## β-gallium oxide, C–Ti complex (CO–TiGa)
r²SCAN results
remark: the host may rearrange around C_O–Ti_Ga(+5); C_O–Ti_Ga(+5) may not be converged
binding energy (positive if they attract) (C_O(+4) + Ti_Ga(+1) → C_O–Ti_Ga(+5)): -1.71 eV

## IGZO (P2/m, #10), Mg–vacancy complex (MgZn–VO), ordered alloy structure
PBE0 results
transition level above valence band (+2/0): 2.93 eV